First-principles data

Crystal & Symmetry & Case & Functional & Remark & Energy of formation [eV] \\
\hline
Ga2AlInO6 & R3 & neutral Al-on-In antisite, 40-atom cell, from the pure elements & WC & doubtful: it includes the strain energy of another functional's geometry & -3.63 \\
InGa$_3$As$_2$Sb$_2$ & P3m1 & V$_\text{As}$ (q = 0) (next to 4 Ga), under +1.6% of biaxial strain in the (0001) plane, 32-atom cell, from the pure elements & DFT (PBE) & - & 2.34 \\
barium palladium arsenide BaPd$_2$As$_2$ & P2/m & V$_\text{Pd}$ (q = 0), 30-atom cell, from the pure elements & DFT (PBEsol) & - & 0.90 \\
rutile-type VF$_2$ & - & v$_\text{V}$ (q = 0), 24-atom cell, V-rich & DFT (PBE) & - & -0.86 \\
ordered Sn$_{0.125}$Ge$_{0.875}$ & Amm2 & V$_\text{Ge}$ (q = 0) (site 2 of 5), 32-atom cell, Sn-rich & DFT (PBEsol) & - & 1.61 \\
strontium zirconium palladium antimonide SrZrPd$_2$Sb$_2$ & R3m & Sb$_\text{i}$ (q = 0), 24-atom cell, from the pure elements & PET-OMat-S (machine-learned potential) & - & 2.12 \\
indium gallium aluminum phosphide In$_2$GaAl$_2$P$_5$ & Cm & V$_\text{Al}$ (q = 0) (site 2 of 2), 30-atom cell, from the pure elements & DFT-LDA & doubtful: it includes the strain energy of another functional's geometry & 5.15 \\
HfTi3Si4 & Pm & neutral Si vacancy (site 4 of 4), 32-atom cell, from the pure elements & PET-OMat-S (machine-learned potential) & - & 2.38 \\
Al4SbPAs2 & Pm & neutral Li interstitial, 32-atom cell, from the pure elements & r2SCAN meta-GGA & doubtful: it includes the strain energy of another functional's geometry & 0.48 \\
Hf3SSe2Te3 & - & neutral Se-on-Te antisite (site 3 of 3) in a sheet, 27-atom cell, from the pure elements & MACE-MPA-0 (machine-learned potential) & - & -0.68 \\
tantalum palladium sulfide Ta$_2$PdS$_6$ & C2/m & Pd$_\text{i}$ (q = 0), 27-atom cell, from the pure elements & PET-MAD-S 1.6 (machine-learned potential) & doubtful: it includes the strain energy of another functional's geometry & -0.24 \\
hafnium zirconium titanium oxide HfZr$_2$TiO$_8$ & I$\bar{4}$ & V$_\text{Zr}$ (q = 0) (4-fold site), 24-atom cell, from the pure elements & DFT-LDA & doubtful: it includes the strain energy of another functional's geometry & 17.37 \\
ordered Sn$_{0.25}$Ge$_{0.75}$ & Cm & Sn$_\text{Ge}$ (q = 0) (site 2 of 9), 24-atom cell, Sn-rich & DFT (PBEsol) & - & 0.07 \\
Ti2CN & R-3m & neutral Ti vacancy, 28-atom cell, from the pure elements & PET-MAD-S 1.6 (machine-learned potential) & - & 6.30 \\
ordered GaP$_{0.5}$Sb$_{0.5}$ & P$\bar{4}$m2 & V$_\text{Sb}$ (q = 0), under +1% of biaxial strain in the (001) plane, 32-atom cell, from the pure elements & DFT (PBEsol) & - & 1.99 \\
rutile SnO$_2$ & P4$_2$/mnm & V$_\text{O}$ (q = 0), 24-atom cell, O-rich & DFT (PBEsol) & - & 4.14 \\